First-principles data

At the transition-state theory on rev-vdW-DF2//r2SCAN+rVV10 (no better than guessing on published processes) level, the initial uptake of bis(acetylacetonato)dicarbonylruthenium after the inhibitor (dimethylamino)trimethylsilane (100 Pa; a layer with a one-molecule gap in each cell wherever it stays) on clean Ru(0001) vs. amorphous SiO2 with 4.1 OH/nm² (precursor supplied at 10 Pa) (remark: this method missed its lab check on sticking probabilities; first steps on ideal surfaces, not a film's selectivity; one patch of a glass that a learned potential made; the slab has a lower form; this approach missed its lab check on selectivity; uptake on Ru(0001) may be too high; uptake on SiO2 is rough) shows a log10[uptake rate on Ru(0001) / uptake rate on SiO2] at 150 °C of 20.7 and a log10[uptake rate on Ru(0001) / uptake rate on SiO2] at 250 °C of 18.2.